Computed values

crystal, space group, method, hole mass (harmonic mean over directions) [m_e]
MgAg2SiTeS3, "Cm, no. 8", r2SCAN+D4, 0.821